Computed values

* 2H-AlN, substitutional C impurity at the Al site, charge +1: DFT-HSE06 distance between C and its nearest N neighbour 1.55 angstrom, C–N stretching force constant for the nearest N atom 4.1 eV/Å², C–N distance (2nd to 4th nearest N atoms) 1.58 angstrom, radial force constant k_r between C and each of the 2nd to 4th closest neighbouring N atoms 1.4 eV/Å²